formula; space group; theory; B0 [GPa]
Al8MgY3; R3m, No. 160; r2SCAN meta-GGA; 81